Calculated properties

Within r2SCAN, trigonal CoNi2Sb6 (P-31m) (remark: metallic, and in good metals electrons carry most of the heat) is found to have a bulk/shear modulus ratio of 1.42, a longitudinal wave speed cL of 4.89 km/s, a vt of 2.95 km/s, a Debye-averaged speed of sound of 3.26 km/s, a Debye temperature TD of 353 K and a minimum phonon thermal conductivity of 0.79 W/m·K.